| Formula | Symmetry | Case | Theory | Remark | γ_surf [J/m^2] |
|---|---|---|---|---|---|
| CeTeCl | P4/nmm | (100) surface, 4.4 Å film | MACE-MPA-0 (machine-learned potential) | - | 0.18 |
| trigonal Ti3MoAl2(10-10) slab | #164 | 3.9 Å thick layer | LDA | doubtful: it includes the strain energy of another functional's geometry | 2.52 |